Calculated properties

1. gas-phase EI fragmentation Ni(C2H4) + e⁻ → [C2H4]⁺ + Ni + 2e⁻: PBE0-D3(BJ)//ωB97X-D3(BJ) (remark: not checked against measurements) Eth (thermochemical, 0 K) 11.24 eV
2. the gas-phase dissociative ionization e⁻ + SiH2FBr → SiH2Br + F⁺ + 2 e⁻: PBE0-D3(BJ)//ωB97X-D3(BJ) (remark: not checked against measurements) Eth (thermochemical, 0 K) 23.68 eV
3. gas-phase DEA reaction NbOF + e⁻ → NbO + F⁻: B2GP-PLYP-D3(BJ)//ωB97X-D3(BJ) (remark: not checked against measurements) Eth (thermochemical, 0 K) 2.44 eV
4. dissociative electron ionisation of an isolated MoF3Cl3 molecule into MoF3Cl2⁺, atomic chlorine and 2 outgoing electrons: PBE0-D3(BJ)//ωB97X-D3(BJ) (remark: not checked against measurements) Eth (thermochemical, 0 K) 11.17 eV
5. the gas-phase dissociative ionization e⁻ + ReO2(NH2) → ReO(NH2) + O⁺ + 2 e⁻: CCSD(T)//ωB97X-D3(BJ) (remark: not checked against measurements; a large triples correction) Eth (thermochemical, 0 K) 20.79 eV
6. gas-phase ion-pair formation e⁻ + InHMeCl → InMeCl⁺ + H⁻ + e⁻: B2GP-PLYP-D3(BJ)//ωB97X-D3(BJ) (remark: not checked against measurements) Eth (thermochemical, 0 K) 9.20 eV
7. dissociative electron ionisation of an isolated SiH2FI molecule giving neutral SiHFI, H⁺ and 2 outgoing electrons: B2GP-PLYP-D3(BJ)//ωB97X-D3(BJ) (remark: not checked against measurements) Eth (thermochemical, 0 K) 17.36 eV
8. the gas-phase dissociative ionization e⁻ + RuI(CO)4 → Ru(CO)4 + I⁺ + 2 e⁻: B2GP-PLYP-D3(BJ)//ωB97X-D3(BJ) (remark: not checked against measurements; includes a large, rough spin-orbit shift) Eth (thermochemical, 0 K) 12.10 eV
9. the gas-phase dissociative ionization e⁻ + Zr(SH)3 → Zr(SH)2 + SH⁺ + 2 e⁻: ωB97M-V//ωB97X-D3(BJ) (remark: not checked against measurements; a ground state's spin is unsure) Eth (thermochemical, 0 K) 14.39 eV
10. gas-phase dissociative ionization e⁻ + PEt2 → PEt + C2H5⁺ + 2 e⁻: B2GP-PLYP-D3(BJ)//ωB97X-D3(BJ) (remark: not checked against measurements) Eth (thermochemical, 0 K) 10.80 eV
11. gas-phase dissociative electron attachment e⁻ + TeMe(SMe) → Te(SMe)⁻ + CH3: B2GP-PLYP-D3(BJ)//ωB97X-D3(BJ) (remark: not checked against measurements) Eth (thermochemical, 0 K) 0.20 eV
12. gas-phase DEA reaction MoBr(CO)2 + e⁻ → Mo(CO)2 + Br⁻: r2SCAN-D4//ωB97X-D3(BJ) (remark: not checked against measurements; a ground state's spin is unsure) Eth (thermochemical, 0 K) 0.42 eV
13. gas-phase ion-pair process e⁻ + SnCl2(NH2) → SnCl2⁺ + NH2⁻ + e⁻: B2GP-PLYP-D3(BJ)//ωB97X-D3(BJ) (remark: not checked against measurements) Eth (thermochemical, 0 K) 10.51 eV
14. gas-phase ion-pair process e⁻ + TaCl3(NH2) → TaCl3⁺ + NH2⁻ + e⁻: B2GP-PLYP-D3(BJ)//ωB97X-D3(BJ) (remark: not checked against measurements) Eth (thermochemical, 0 K) 10.96 eV
15. the gas-phase dissociative electron attachment e⁻ + AcOMe → OAc⁻ + CH3, parent molecule: methyl acetate: ωB97M-V//ωB97X-D3(BJ) (remark: not checked against measurements) Eth (thermochemical, 0 K) 0.54 eV
16. dissociative electron ionisation of an isolated BClBr2 molecule giving neutral BBr2, Cl⁺ and 2 outgoing electrons: r2SCAN-D4//ωB97X-D3(BJ) (remark: not checked against measurements) Eth (thermochemical, 0 K) 17.91 eV